We ran r2SCAN meta-GGA on a neutral palladium-site vacancy in alpha-TiPd (in the palladium-rich limit) and found that its formation energy of the unrelaxed defect is 2.67 eV and its ΔM_tot is 0.0 μ_B.

When a neutral oxygen-site vacancy in Al₅O₆(BO₃) (Cmc2₁) (Wyckoff position 8b (0.24, 0.19, 0.48), in the O-rich limit) is calculated with r2SCAN meta-GGA, the formation energy of the unrelaxed defect is 7.17 eV and the ΔM_tot is 0.0 μ_B.

When a neutral iron-site vacancy in FeCo₄Ga₃ (P4/mmm) (in the iron-rich limit) is calculated with r2SCAN meta-GGA (remark: ends as Co on Fe's site beside a vacancy of Co), the formation energy of the unrelaxed defect is 3.13 eV and the ΔM_tot is 1.8 μ_B.

When a neutral potassium-site vacancy in K₄PdP₂S₈ (P-1) (Wyckoff 2i, x = 0.3, y = 0.33, z = 0.14, potassium-rich growth) is calculated with r2SCAN+rVV10, the formation energy of the unrelaxed defect is 4.08 eV and the ΔM_tot is 0.9 μ_B.

When a neutral V vacancy in V6C5 (P3112) (site 6c at 0.47 0.22 0.25, V-rich) is calculated with r2SCAN meta-GGA, the formation energy of the unrelaxed defect is 4.51 eV and the ΔM_tot is 0.0 μ_B.

We ran r2SCAN+rVV10 on a neutral iodine-site vacancy in iodic acid (HIO₃) (P2₁2₁2₁) (in the iodine-rich limit) and found that its formation energy of the unrelaxed defect is 8.92 eV and its ΔM_tot is 1 μ_B.

We ran r2SCAN meta-GGA on a neutral Si vacancy in CaZnSi3O8 (P-1) (site 2i at 0.37 0.72 0.22, Si-rich) and found that its formation energy of the unrelaxed defect is 15.94 eV and its ΔM_tot is 2 μ_B.

When a neutral S vacancy in Ge8Se7S (P-1) (S-rich) is calculated with r2SCAN+rVV10, the formation energy of the unrelaxed defect is 2.85 eV and the ΔM_tot is 0.0 μ_B.

We ran r2SCAN meta-GGA on a neutral O vacancy in SrZnO2 (Pnma) (site 4c at 0.26 0.25 0.46, O-rich) and found that its formation energy of the unrelaxed defect is 5.07 eV and its ΔM_tot is 0.0 μ_B.

When a neutral rhodium-site vacancy in YRh₃B₂ (P6/mmm) (in the rhodium-rich limit) is calculated with r2SCAN meta-GGA, the formation energy of the unrelaxed defect is 3.25 eV and the ΔM_tot is 0.0 μ_B.

When a neutral Al vacancy in SrAlO(BO3) (Pccn) (Al-rich) is calculated with r2SCAN meta-GGA, the formation energy of the unrelaxed defect is 13.37 eV and the ΔM_tot is 1 μ_B.

When a neutral oxygen-site vacancy in barium tetragermanate (BaGe₄O₉) (P321) (Wyckoff 3f, x = 0.52, y = 0, z = 0.5, oxygen-rich growth conditions) is calculated with r2SCAN meta-GGA, the formation energy of the unrelaxed defect is 4.61 eV and the ΔM_tot is 0.0 μ_B.

We ran r2SCAN meta-GGA on a neutral strontium-site vacancy in Sr₂GaSbO₆ (I4/m) (in the strontium-rich limit) and found that its formation energy of the unrelaxed defect is 10.90 eV and its ΔM_tot is 0.0 μ_B.

When a neutral Se vacancy in Ba2Ag2NiO2Se2 (I4/mmm) (Se-rich) is calculated with r2SCAN meta-GGA, the formation energy of the unrelaxed defect is 2.74 eV and the ΔM_tot is 0.0 μ_B.

We ran r2SCAN meta-GGA on a neutral P vacancy in ScRuP (P-62m) (site 1a at 0 0 0, P-rich) and found that its formation energy of the unrelaxed defect is 3.98 eV and its ΔM_tot is 0.0 μ_B.

We ran r2SCAN+rVV10 on a neutral antimony-site vacancy in In₄SbAs₃ (P-43m) (in the antimony-rich limit) and found that its formation energy of the unrelaxed defect is 3.26 eV.